Relaxed structures from a DFT study of a Ga vacancy near the interface of Si3N4 on the polar faces of Al0.25Ga0.75N

They can include metastable forms and reference structures, such as a clean host or a free molecule. Learned potentials proposed many of the starting structures, and made any amorphous part.

A periodic cell (Al20Ga54H21N146Si50, charge +3), relaxed in r2SCAN:
291
Lattice="11.4786 0 0 -0.4415 11.4701 0 -0.3003 -0.2072 23.7841" pbc="T T T"
H 7.215 10.369 0.018
N 10.173 1.218 0.473
N 0.023 6.663 0.525
N 9.147 4.426 0.676
N 6.959 2.016 0.841
N 3.817 2.735 0.838
N 6.065 5.038 0.773
N 2.116 8.925 0.818
N 10.548 9.71 0.803
N 4.289 11.108 0.791
N 0.729 3.548 0.865
N 3.093 5.847 0.926
N 8.279 7.389 0.906
N 5.227 8.073 0.893
N 1.637 0.436 1.007
N 7.443 10.452 1
Ga 8.723 2.518 1.217
Al 0.374 1.675 1.296
Ga 10.905 4.94 1.329
Ga 1.773 7.083 1.338
Ga 10.111 7.888 1.29
Al 9.223 10.988 1.283
Ga 6.514 0.299 1.424
Ga 3.367 0.926 1.448
Ga 5.652 3.22 1.418
Ga 2.601 4.142 1.382
Ga 7.804 5.594 1.426
Al 4.759 6.303 1.43
Al 0.826 10.193 1.395
Ga 6.967 8.658 1.515
Ga 3.888 9.352 1.482
N 9.21 10.961 3.219
N 0.329 1.761 3.272
N 8.759 2.535 3.263
N 10.92 4.888 3.287
N 4.817 6.355 3.347
N 1.708 7.143 3.33
N 10.076 7.866 3.268
N 0.842 10.086 3.317
N 6.507 0.227 3.382
N 3.473 1.007 3.437
N 5.584 3.334 3.422
N 2.546 4.105 3.398
N 7.796 5.561 3.364
N 6.935 8.636 3.434
N 3.881 9.346 3.418
Ga 0.777 3.562 3.526
Ga 1.675 0.442 3.868
Ga 10.053 1.257 3.911
Ga 6.955 2.033 3.921
Ga 9.159 4.304 3.914
Al 3.029 5.891 3.944
Ga -0.042 6.662 3.938
Ga 8.309 7.364 3.945
Ga 10.524 9.667 3.896
Ga 7.436 10.449 3.944
Ga 3.811 2.814 4.044
Al 6.052 5.082 3.965
Al 5.206 8.096 4
Al 2.128 8.868 3.98
Ga 4.332 11.159 4.022
N 3.024 5.985 5.777
N 1.7 0.441 5.872
N 10.091 1.259 5.883
N 6.953 1.982 5.913
N 9.247 4.307 5.88
N 6.086 5.047 5.861
N -0.036 6.611 5.903
N 8.335 7.371 5.896
N 5.218 8.154 5.884
N 2.157 8.878 5.89
N 10.523 9.686 5.863
N 7.416 10.479 5.907
N 4.369 11.142 5.985
N 3.736 2.838 6.145
Al 1.759 7.085 6.449
Al 6.547 0.223 6.538
Ga 8.738 2.514 6.521
Ga 7.82 5.596 6.49
Ga 4.719 6.328 6.47
Ga 10.086 7.935 6.52
Ga 6.974 8.659 6.493
Al 3.901 9.349 6.509
Ga 0.827 10.088 6.544
Ga 9.173 10.9 6.545
Ga 3.44 0.851 6.616
Ga 5.686 3.303 6.591
Al 10.744 5.083 6.591
Ga 0.321 1.41 6.66
N 2.637 3.417 6.8
N 2.697 3.584 8.077
N 6.56 0.202 8.44
N 11.032 4.778 8.368
N 7.854 5.544 8.422
N 1.732 7.094 8.357
N 6.976 8.62 8.438
N 3.939 9.297 8.403
N 3.453 0.919 8.544
N 0.425 1.657 8.529
N 8.788 2.489 8.451
N 5.697 3.267 8.519
N 4.86 6.296 8.457
N 10.126 7.901 8.458
N 0.847 10.177 8.513
N 9.227 10.904 8.489
Ga -0.013 6.625 9.049
Ga 8.334 7.356 9.024
Al 5.267 8.093 9.028
Ga 7.03 1.965 9.126
Al 4.044 2.622 9.117
Ga 0.836 3.482 9.057
Ga 9.197 4.288 9.05
Al 6.141 5.021 9.079
Ga 3.108 6.059 9.128
Ga 2.17 8.882 9.127
Ga 7.446 10.393 9.108
Ga 4.362 11.071 9.097
Al 1.749 0.403 9.214
Ga 10.069 1.205 9.153
Ga 10.566 9.683 9.219
N 9.229 4.297 10.947
N 0.003 6.627 10.944
N 8.363 7.368 10.92
N 5.228 8.069 10.907
N 3.928 2.745 10.973
N 0.869 3.489 11.023
N 6.16 4.985 10.955
N 2.989 5.814 11
N 4.287 11.027 11.02
N 1.7 0.426 11.096
N 10.092 1.281 11.069
N 7.066 1.966 11.075
N 2.199 8.787 11.077
N 7.451 10.399 11.056
N 10.573 9.741 11.216
Ga 10.998 4.851 11.533
Ga 6.487 0.153 11.624
Al 0.385 1.701 11.638
Al 8.809 2.567 11.607
Ga 7.89 5.613 11.605
Ga 4.83 6.26 11.578
Ga 10.109 7.889 11.623
Ga 7.002 8.582 11.579
Al 3.95 9.247 11.633
Ga 3.487 0.937 11.733
Ga 5.699 3.215 11.662
Al 1.68 7.059 11.695
Ga 2.636 4.025 11.779
Ga 9.143 11.009 11.809
Ga 0.956 10.09 11.909
H 0.296 1.595 13.212
H 3.653 1.116 13.287
N 6.108 0.02 13.442
N 8.96 2.94 13.394
N 10.819 5.182 13.444
N 8.093 5.761 13.503
N 5.01 6.106 13.457
N 1.411 7.141 13.546
N 10.007 7.803 13.5
N 6.99 8.266 13.45
N 2.959 4.266 13.638
N 4.071 8.689 13.558
N 5.591 3.137 13.728
N 9.044 -0.014 13.81
N 1.58 9.821 13.814
H 6.561 3.398 13.948
H 0 4.516 13.893
Si 9.167 4.558 13.95
Si 8.408 7.409 14.024
H 4.272 9.621 13.961
Si -0.197 6.829 14.129
Si 5.499 7.615 14.06
Si 4.562 4.649 14.222
H 0.458 2.651 14.311
Si 2.396 8.335 14.331
H 9.343 10.967 14.38
Si 5.644 1.347 14.492
Si 6.976 11.178 14.503
Si 8.862 1.723 14.585
N 0.561 3.397 15.01
Si 2.182 3.901 15.124
Si 0.904 10.602 15.113
N 7.29 1.383 15.165
N 1.537 0.805 15.368
N 10.677 10.648 15.528
N 9.22 4.318 15.612
N 3.385 2.742 15.699
N 8.472 7.855 15.719
N 4.673 0.472 15.777
N 10.118 1.837 15.772
N 5.696 7.653 15.763
N 6.598 10.173 15.797
N 4.713 4.839 15.945
N -0.376 6.785 15.87
Si 10.633 3.457 16.047
N 2.815 8.045 16.008
Si -0.084 0.805 16.144
Si 3.031 1.183 16.144
H 9.043 5.103 16.225
N 1.959 5.261 16.238
Si 7.044 8.585 16.311
N 1.288 10.018 16.746
Si 4.544 3.349 16.849
Si 9.812 7.58 16.757
Si 4.377 7.93 16.759
Si 5.276 10.863 16.792
H 6.445 2.087 16.955
Si 0.51 5.75 17.014
Si 3.446 5.4 17.058
Si -0.364 10.192 17.152
N 4.247 9.577 17.39
N 11.089 4.21 17.484
Si 2.512 9.169 17.462
N 5.702 2.376 17.596
H 6.811 6.044 17.698
N 2.592 1.36 17.788
N 10.302 8.913 17.796
N -0.138 0.31 17.863
N 9.401 6.429 17.945
N 6.851 0.122 18.041
N 4.057 6.704 17.96
N 7.082 8.766 18.02
N 3.49 4.008 18.055
H 2.035 0.621 18.191
N 0.609 6.749 18.445
H 8.744 2.146 18.508
Si 7.928 5.994 18.655
Si 7.37 10.361 18.746
Si 2.665 2.738 18.796
Si 10.064 3.889 18.92
Si 5.915 1.277 19.021
N 9.644 2.208 18.978
N 8.356 4.431 19.21
Si 10.568 6.515 19.229
N 2.107 8.857 19.196
Si 10.357 0.683 19.268
N 8.977 10.671 19.362
Si 10.109 9.298 19.498
Si 6.494 8.126 19.581
Si 4.27 6.283 19.685
N 4.974 -0.061 19.824
N 1.296 3.033 19.837
Si 1.607 7.274 19.794
N 10.931 4.984 19.947
N 3.8 2.309 19.989
N 5.42 4.908 20.032
N 2.562 5.863 20.139
N 7.492 6.864 20.109
N 4.886 7.928 20.138
N 6.394 2.478 20.247
N 9.897 7.773 20.175
N 6.633 9.756 20.184
Si 7.1 4.05 20.293
N 2.133 0.326 20.374
Si 1.71 10.069 20.441
Si 1.13 4.663 20.473
N -0.033 9.891 20.46
Si 4.887 3.374 20.615
Si 3.766 0.747 20.654
Si 4.775 9.737 20.666
Si 1.117 1.602 20.912
N 10.976 0.946 20.999
H -0.397 10.701 20.978
Si 8.686 7.385 21.32
N 0.702 7.38 21.416
H 0.163 8.246 21.37
N 3.129 9.882 21.546
Si 7.255 10.096 21.778
N 8.353 0.295 22.004
N 7.33 4.327 22.041
H 7.532 0.865 22.234
N 0.772 4.84 22.197
N 9.535 6.038 22.218
N 8.206 8.754 22.194
N 4.058 0.95 22.34
Si 9.788 1.272 22.337
N 4.491 3.657 22.275
N 5.525 10.154 22.281
N 1.641 2.293 22.421
N 10.092 3.05 22.388
H 5.457 6.158 22.41
Si -0.174 6.255 22.473
Si 8.937 4.422 22.671
Si 5.746 4.761 22.79
Si 4.039 10.837 22.81
Si 3.411 2.421 22.888
Si 0.351 3.363 22.894
H 1.9 8.707 23.579
H 10.192 9.478 23.561
H 7.917 7.345 23.677
H 4.953 7.933 23.655

A periodic cell (Al20Ga54H21N146Si50, charge +3), relaxed in r2SCAN:
291
Lattice="11.4786 0 0 -0.4415 11.4701 0 -0.3003 -0.2072 23.7841" pbc="T T T"
H 7.245 10.343 0.016
N 10.191 1.215 0.476
N 0.019 6.649 0.515
N 9.172 4.414 0.672
N 6.08 5.033 0.748
N 6.993 1.988 0.78
N 3.859 2.697 0.781
N 0.73 3.526 0.811
N 2.114 8.932 0.817
N 10.551 9.705 0.803
N 4.3 11.085 0.765
N 8.275 7.378 0.9
N 5.229 8.055 0.89
N 1.629 0.443 0.98
N 7.455 10.436 1.001
Ga 8.742 2.506 1.233
N 3.063 5.824 1.289
Ga 1.713 7.119 1.345
Ga 10.1 7.888 1.295
Al 9.233 10.988 1.298
Ga 6.526 0.29 1.423
Ga 3.373 0.898 1.429
Al 0.383 1.698 1.351
Ga 5.691 3.193 1.389
Ga 2.573 4.007 1.352
Ga 10.944 4.896 1.374
Ga 7.833 5.577 1.432
Al 4.811 6.291 1.441
Al 0.819 10.205 1.409
Ga 6.973 8.65 1.531
Ga 3.893 9.346 1.488
N 9.216 10.97 3.224
N 0.366 1.786 3.302
N 8.795 2.531 3.251
N 5.674 3.323 3.343
N 2.63 3.94 3.258
N 10.982 4.878 3.299
N 10.051 7.889 3.259
N 0.845 10.087 3.323
N 6.517 0.221 3.371
N 3.495 0.937 3.372
N 7.83 5.555 3.364
Al 2.996 5.767 3.424
N 4.837 6.325 3.384
N 1.67 7.144 3.363
N 6.918 8.63 3.443
N 3.88 9.313 3.415
Ga 0.889 3.562 3.842
Ga 1.696 0.451 3.894
Ga 10.096 1.266 3.927
Ga 7 2.025 3.937
Ga 9.219 4.298 3.926
Ga 10.523 9.681 3.917
Ga 7.441 10.452 3.947
Ga 3.919 2.737 4.014
Al 6.093 5.046 3.96
Ga -0.106 6.678 3.971
Ga 8.3 7.364 3.96
Al 5.192 8.074 3.998
Al 2.123 8.861 3.985
Ga 4.341 11.14 4.041
N 2.09 5.442 5.527
N 1.196 4.566 5.623
N 1.726 0.433 5.882
N 10.122 1.273 5.894
N 7.037 1.968 5.909
N 4.008 2.64 5.896
N 9.337 4.314 5.887
N 6.151 5.017 5.853
N -0.204 6.749 5.932
N 8.274 7.387 5.905
N 5.157 8.107 5.889
N 2.156 8.814 5.891
N 10.51 9.726 5.876
N 7.41 10.476 5.907
N 4.375 11.087 5.99
Al 6.536 0.231 6.533
Ga 8.78 2.533 6.535
Ga 7.941 5.56 6.498
Al 1.54 7.139 6.503
Ga 6.967 8.69 6.512
Al 3.872 9.353 6.545
Ga 3.484 0.975 6.586
Ga 5.658 3.232 6.558
Al 10.961 5.019 6.556
Ga 5.131 6.38 6.636
Ga 10.001 7.995 6.559
Ga 0.83 10.102 6.558
Ga 9.168 10.939 6.553
Ga 0.346 1.391 6.694
N 6.538 0.215 8.437
N 11.002 4.799 8.405
N 7.835 5.554 8.428
N 1.719 7.085 8.358
N 6.932 8.631 8.448
N 3.915 9.316 8.424
N 3.43 0.981 8.542
N 8.769 2.511 8.466
N 5.648 3.274 8.509
N 4.845 6.311 8.489
N 10.085 7.936 8.494
N 0.844 10.187 8.525
N 9.207 10.93 8.497
N 0.419 1.685 8.552
N 2.627 3.982 8.629
Ga 9.21 4.313 9.046
Ga -0.052 6.622 9.048
Ga 8.302 7.365 9.036
Ga 6.988 1.991 9.106
Al 3.902 2.747 9.104
Ga 0.876 3.531 9.122
Al 6.129 4.997 9.084
Ga 3.003 5.773 9.061
Al 5.217 8.11 9.066
Ga 2.154 8.847 9.126
Ga 7.423 10.415 9.1
Ga 4.316 11.128 9.08
Al 1.752 0.435 9.212
Ga 10.064 1.24 9.155
Ga 10.551 9.708 9.218
N 8.34 7.377 10.935
N 5.215 8.081 10.933
N 3.922 2.74 11.034
N 9.2 4.313 10.959
N 6.138 4.993 10.962
N 2.977 5.851 11.032
N -0.017 6.64 10.955
N 4.269 11.036 11.017
N 1.694 0.447 11.119
N 10.075 1.292 11.077
N 7.053 1.971 11.072
N 0.813 3.485 11.145
N 2.178 8.799 11.084
N 7.439 10.405 11.052
N 10.558 9.755 11.222
Ga 10.971 4.859 11.54
Ga 6.472 0.159 11.596
Al 8.791 2.579 11.596
Ga 5.685 3.213 11.645
Ga 7.867 5.618 11.598
Ga 4.79 6.265 11.559
Ga 10.096 7.9 11.609
Ga 6.987 8.597 11.578
Al 3.928 9.262 11.621
Ga 3.49 0.953 11.737
Al 0.358 1.703 11.68
Ga 2.618 4.047 11.747
Al 1.674 7.064 11.677
Ga 9.132 11.022 11.787
Ga 0.942 10.107 11.882
H 3.734 1.104 13.318
H 0.232 1.499 13.257
N 6.109 -0.006 13.424
N 8.94 2.945 13.398
N 10.787 5.199 13.459
N 8.068 5.77 13.512
N 5.01 6.102 13.46
N 9.992 7.808 13.498
N 6.979 8.281 13.46
N 1.402 7.13 13.551
N 4.056 8.684 13.563
N 5.596 3.133 13.746
N 2.979 4.27 13.668
N 9.037 -0.014 13.806
N 1.564 9.807 13.816
H -0.026 4.529 13.877
H 6.571 3.378 13.96
Si 9.144 4.562 13.952
Si 8.394 7.417 14.02
H 4.259 9.618 13.96
Si -0.216 6.831 14.124
Si 5.489 7.622 14.053
Si 4.594 4.641 14.228
H 0.45 2.656 14.296
Si 2.386 8.331 14.321
Si 5.633 1.33 14.444
H 9.338 10.964 14.364
Si 6.973 11.168 14.486
Si 8.849 1.714 14.572
N 0.55 3.399 15.003
Si 2.157 3.924 15.135
Si 0.891 10.591 15.108
N 7.274 1.369 15.152
N 1.532 0.796 15.367
N 10.669 10.645 15.532
N 9.201 4.32 15.618
N 3.348 2.762 15.72
N 8.468 7.855 15.72
N 4.667 0.478 15.763
N 10.103 1.837 15.772
N 5.691 7.645 15.76
N 6.588 10.166 15.788
N -0.378 6.793 15.872
Si 10.616 3.458 16.037
N 4.731 4.833 15.954
N 2.81 8.037 16.011
Si -0.1 0.804 16.136
Si 3.032 1.171 16.119
H 9.04 5.113 16.226
N 1.959 5.269 16.251
Si 7.039 8.581 16.302
N 1.283 10.016 16.745
Si 4.557 3.349 16.848
Si 9.809 7.583 16.755
Si 4.376 7.927 16.753
Si 5.278 10.867 16.775
H 6.44 2.067 16.928
Si 0.498 5.755 17.012
Si 3.454 5.401 17.058
Si -0.368 10.194 17.152
N 4.238 9.581 17.369
N 11.087 4.209 17.474
Si 2.504 9.164 17.457
N 5.697 2.349 17.576
H 6.818 6.038 17.688
N 2.591 1.353 17.769
N 10.301 8.913 17.798
N -0.133 0.313 17.862
N 9.407 6.431 17.947
N 6.859 0.114 18.028
N 3.496 4.002 18.048
N 4.062 6.704 17.956
N 7.082 8.761 18.011
H 1.957 0.648 18.123
N 0.61 6.746 18.446
H 8.762 2.138 18.482
Si 7.934 5.984 18.645
Si 7.377 10.354 18.737
Si 2.667 2.727 18.786
Si 10.072 3.881 18.912
Si 5.922 1.262 19.011
N 9.649 2.202 18.976
N 8.366 4.423 19.196
Si 10.573 6.507 19.231
N 2.113 8.845 19.187
Si 10.363 0.681 19.273
N 8.982 10.668 19.36
Si 10.112 9.296 19.497
Si 6.507 8.122 19.572
Si 4.282 6.279 19.677
N 4.984 -0.082 19.798
N 1.303 3.023 19.82
Si 1.613 7.264 19.789
N 10.941 4.974 19.94
N 3.821 2.292 19.956
N 5.433 4.901 20
N 2.573 5.856 20.129
N 7.505 6.859 20.1
N 4.899 7.92 20.127
N 6.403 2.471 20.221
N 9.898 7.768 20.176
N 6.647 9.749 20.176
N 2.143 0.313 20.341
Si 7.121 4.034 20.285
Si 1.719 10.058 20.43
Si 1.139 4.652 20.466
N -0.026 9.878 20.461
Si 3.777 0.73 20.624
Si 4.897 3.369 20.589
Si 4.786 9.724 20.657
Si 1.126 1.584 20.896
N 10.987 0.929 20.994
H -0.388 10.688 20.981
Si 8.691 7.368 21.328
N 0.701 7.364 21.405
H 0.174 8.239 21.372
N 3.135 9.867 21.529
Si 7.264 10.086 21.774
N 8.367 0.277 22.016
N 7.344 4.316 22.026
N 4.498 3.654 22.244
N 0.791 4.83 22.19
N 9.542 6.02 22.207
N 8.206 8.737 22.187
H 7.561 0.823 22.344
N 4.082 0.931 22.3
N 5.532 10.136 22.263
Si 9.802 1.255 22.357
N 1.663 2.283 22.386
N 10.099 3.036 22.361
H 5.461 6.141 22.376
Si -0.173 6.239 22.476
Si 8.952 4.402 22.676
Si 5.765 4.75 22.772
Si 4.051 10.821 22.797
Si 3.435 2.396 22.853
Si 0.354 3.341 22.868
H 1.891 8.722 23.578
H 10.203 9.483 23.562
H 7.904 7.335 23.673
H 4.969 7.921 23.654

A periodic cell (Al20Ga54H21N146Si50, charge +3), relaxed in r2SCAN:
291
Lattice="11.4786 0 0 -0.4415 11.4701 0 -0.3003 -0.2072 23.7841" pbc="T T T"
H 7.342 10.27 0.02
N 10.214 1.202 0.495
N 0.05 6.623 0.561
N 9.192 4.405 0.694
N 7.025 1.965 0.808
N 3.843 2.705 0.848
N 0.752 3.522 0.841
N 6.098 5.032 0.769
N 2.129 8.884 0.849
N 10.569 9.676 0.817
N 4.316 11.06 0.774
N 8.306 7.366 0.919
N 5.248 8.023 0.925
N 1.632 0.412 1.026
N 3.103 5.807 0.972
N 7.487 10.405 1.011
Ga 8.784 2.493 1.218
Ga 5.729 3.193 1.305
Ga 10.142 7.851 1.308
Al 9.264 10.97 1.305
Ga 6.555 0.25 1.385
Ga 3.38 0.854 1.37
Al 0.405 1.697 1.365
Ga 2.556 4.103 1.381
Ga 10.964 4.875 1.408
Ga 7.851 5.568 1.432
Ga 1.786 7.041 1.384
Al 0.838 10.162 1.411
Al 4.769 6.255 1.455
Ga 6.992 8.622 1.538
Ga 3.908 9.31 1.48
N 9.246 10.946 3.237
N 0.393 1.79 3.316
N 8.819 2.513 3.251
N 11.008 4.831 3.347
N 10.106 7.838 3.283
N 0.87 10.05 3.331
N 6.545 0.188 3.354
N 3.513 0.926 3.398
N 5.695 3.305 3.352
N 2.608 4.025 3.387
N 7.84 5.535 3.369
N 4.804 6.291 3.41
N 1.756 7.073 3.42
N 3.901 9.299 3.418
N 6.942 8.599 3.456
Ga 3.932 2.731 3.614
Ga 1.683 0.425 3.861
Ga 10.124 1.247 3.937
Ga 7.041 1.984 3.869
Ga 9.229 4.282 3.939
Al 3.03 5.764 3.94
Ga 10.546 9.641 3.915
Ga 0.87 3.541 4.009
Al 6.108 5.051 3.95
Ga -0.04 6.617 3.996
Ga 8.339 7.34 3.957
Al 5.213 8.05 4.008
Al 2.146 8.829 3.996
Ga 7.476 10.419 3.954
Ga 4.381 11.102 3.995
N 6.119 5.035 5.839
N 1.703 0.458 5.857
N 10.182 1.271 5.897
N 7.024 1.933 5.865
N 9.309 4.302 5.898
N -0.071 6.602 5.946
N 8.327 7.372 5.897
N 5.155 8.044 5.893
N 2.164 8.81 5.901
N 10.526 9.667 5.868
N 7.434 10.451 5.912
N 2.837 5.597 5.995
N 4.396 11.082 5.96
N 1.03 3.727 6.066
Al 6.572 0.193 6.535
Ga 8.843 2.506 6.52
Ga 7.932 5.593 6.499
Al 1.65 7.077 6.532
Ga 10.084 7.907 6.545
Ga 6.962 8.63 6.505
Al 3.894 9.287 6.53
Ga 9.227 10.939 6.548
Ga 3.39 0.613 6.636
Ga 0.476 1.78 6.589
Ga 6.015 3.332 6.602
N 2.463 4.141 6.557
Al 11.007 4.88 6.562
Ga 4.736 6.232 6.551
Ga 0.797 10.096 6.553
N 2.532 4.089 8.147
N 6.53 0.224 8.421
N 8.739 2.519 8.444
N 5.615 3.298 8.432
N 10.95 4.835 8.426
N 7.803 5.565 8.417
N 1.683 7.138 8.391
N 6.924 8.636 8.438
N 3.906 9.342 8.404
N 3.413 1.014 8.469
N 0.414 1.731 8.521
N 4.801 6.319 8.473
N 10.078 7.943 8.475
N 0.833 10.214 8.506
N 9.204 10.938 8.487
Al 3.859 2.796 8.969
Ga 2.978 5.862 9.042
Ga 8.295 7.379 9.033
Al 5.208 8.105 9.041
Ga 10.071 1.25 9.123
Ga 6.983 1.979 9.117
Ga 0.792 3.565 9.084
Ga 9.17 4.331 9.051
Al 6.092 5.068 9.071
Ga -0.078 6.644 9.06
Ga 2.137 8.886 9.139
Ga 7.428 10.411 9.097
Ga 4.334 11.125 9.091
Al 1.681 0.466 9.182
Ga 10.54 9.716 9.218
N 3.854 2.81 10.869
N 6.108 5.008 10.935
N 8.323 7.391 10.925
N 5.189 8.102 10.912
N 10.05 1.314 11.049
N 9.172 4.327 10.954
N 2.938 5.84 10.979
N -0.041 6.663 10.958
N 7.415 10.426 11.043
N 4.244 11.073 10.998
N 1.663 0.464 11.066
N 7.011 1.999 11.051
N 0.812 3.523 11.063
N 2.167 8.823 11.082
N 10.542 9.774 11.214
Ga 10.948 4.885 11.535
Ga 6.451 0.181 11.608
Al 0.341 1.733 11.633
Al 8.767 2.596 11.594
Ga 5.621 3.24 11.611
Ga 7.839 5.633 11.607
Ga 4.755 6.285 11.553
Ga 10.077 7.919 11.624
Ga 6.966 8.608 11.578
Al 3.913 9.284 11.632
Ga 3.443 1.006 11.669
Al 1.651 7.083 11.677
Ga 2.582 4.075 11.771
Ga 9.114 11.043 11.789
Ga 0.93 10.127 11.899
H 3.635 1.194 13.22
H 0.249 1.558 13.207
N 6.081 0.03 13.425
N 8.925 2.954 13.388
N 10.784 5.202 13.449
N 4.983 6.123 13.438
N 6.969 8.288 13.45
N 8.06 5.777 13.505
N 1.388 7.157 13.54
N 9.982 7.822 13.502
N 2.943 4.273 13.633
N 4.049 8.709 13.556
N 5.56 3.146 13.69
N 9.019 0.001 13.798
N 1.563 9.841 13.809
H 6.539 3.401 13.88
H -0.029 4.534 13.881
Si 9.136 4.573 13.948
Si 8.385 7.424 14.02
Si 5.477 7.627 14.048
H 4.249 9.637 13.969
Si -0.219 6.845 14.123
Si 4.546 4.663 14.204
H 0.439 2.659 14.299
Si 2.373 8.349 14.322
H 9.317 10.977 14.36
Si 5.62 1.361 14.473
Si 6.951 11.187 14.488
Si 8.838 1.734 14.576
N 0.545 3.404 14.999
Si 2.168 3.904 15.114
Si 0.887 10.615 15.11
N 7.263 1.392 15.152
N 1.519 0.817 15.373
N 10.661 10.657 15.528
N 9.199 4.327 15.611
N 3.374 2.746 15.695
N 8.457 7.859 15.719
N 4.657 0.476 15.766
N 10.095 1.846 15.767
N 5.68 7.658 15.753
N 6.581 10.179 15.785
N 4.706 4.84 15.932
N -0.386 6.794 15.869
Si 10.616 3.467 16.035
N 2.8 8.052 16.004
Si -0.105 0.814 16.14
Si 3.018 1.188 16.141
H 9.029 5.114 16.224
N 1.951 5.26 16.238
Si 7.029 8.591 16.3
N 1.277 10.028 16.744
Si 4.541 3.35 16.837
Si 9.801 7.587 16.754
Si 4.364 7.934 16.751
Si 5.263 10.868 16.78
H 6.436 2.081 16.941
Si 3.442 5.399 17.05
Si 0.502 5.755 17.006
Si -0.375 10.2 17.148
N 4.237 9.583 17.385
N 11.078 4.213 17.476
Si 2.501 9.174 17.451
N 5.699 2.375 17.589
H 6.804 6.047 17.706
N 2.598 1.36 17.793
N 10.296 8.918 17.796
N -0.147 0.319 17.861
N 9.397 6.434 17.945
N 6.855 0.122 18.031
N 4.053 6.704 17.953
N 7.079 8.768 18.011
N 3.497 4.009 18.054
H 2.031 0.625 18.189
N 0.607 6.748 18.446
H 8.752 2.143 18.499
Si 7.928 5.994 18.655
Si 7.374 10.361 18.735
Si 2.67 2.74 18.796
Si 10.066 3.888 18.915
Si 5.928 1.278 19.011
N 9.641 2.208 18.989
N 8.357 4.431 19.206
Si 10.567 6.513 19.226
N 2.106 8.853 19.19
Si 10.358 0.684 19.27
N 8.978 10.671 19.367
Si 10.113 9.297 19.499
Si 6.502 8.124 19.572
Si 4.27 6.283 19.675
N 4.986 -0.055 19.821
N 1.293 3.03 19.831
Si 1.607 7.272 19.793
N 10.929 4.982 19.946
N 3.791 2.317 20.009
N 5.425 4.911 20.047
N 2.564 5.862 20.136
N 7.501 6.865 20.112
N 4.894 7.926 20.127
N 6.397 2.479 20.243
N 9.906 7.771 20.179
N 6.642 9.755 20.176
Si 7.112 4.047 20.295
N 2.144 0.319 20.371
Si 1.715 10.063 20.433
Si 1.129 4.66 20.467
N -0.027 9.889 20.459
Si 4.895 3.373 20.618
Si 3.774 0.746 20.651
Si 4.787 9.732 20.651
Si 1.13 1.597 20.904
N 10.989 0.94 21
H -0.388 10.7 20.976
Si 8.697 7.382 21.325
N 0.712 7.376 21.432
H 0.166 8.237 21.385
N 3.14 9.872 21.533
Si 7.266 10.093 21.769
N 8.373 0.283 22.025
N 7.352 4.328 22.047
N 0.784 4.829 22.194
N 9.553 6.038 22.238
N 8.213 8.75 22.197
H 7.56 0.846 22.299
N 4.067 0.934 22.346
Si 9.813 1.258 22.346
N 4.517 3.647 22.291
N 5.539 10.141 22.27
N 1.663 2.285 22.413
N 10.106 3.036 22.39
H 5.467 6.169 22.412
Si -0.155 6.244 22.493
Si 8.965 4.415 22.686
Si 5.77 4.772 22.776
Si 4.054 10.811 22.789
Si 3.422 2.411 22.883
Si 0.363 3.349 22.886
H 1.893 8.637 23.609
H 10.208 9.447 23.575
H 7.946 7.326 23.69
H 4.98 7.86 23.686
